DFT results

r2SCAN+rVV10 run on Tl₂Ti(BO₃)₂ (R3̄, no. 148) finished: net magnetization = 0.0 μB per atom
r2SCAN meta-GGA run on magnesium vanadium oxide Mg₃V₂O₅ (P2₁/m, no. 11) finished: net magnetization = 0.0 μB per atom
r2SCAN meta-GGA run on CsRb(SCN)2 (P1) finished: net magnetization = 0.0 μB per atom
r2SCAN meta-GGA run on Ba₃OsON₄ (I4/mcm, no. 140) finished: net magnetization = 0.0 μB per atom
r2SCAN meta-GGA run on SmIn6Ga (P4/mmm) (remark: 4f moments left out) finished: net magnetization = 0.0 μB per atom
r2SCAN meta-GGA run on Bi2MnTe4 (R-3m) finished: net magnetization = 0.0 μB per atom
r2SCAN+rVV10 run on ordered Mg₀.₅Cd₀.₅I₂ (Cm, no. 8) finished: net magnetization = 0.0 μB per atom
r2SCAN meta-GGA run on Ba-Hg-Sn compound BaHg₂Sn₂ (I4/mmm, no. 139) finished: net magnetization = 0.0 μB per atom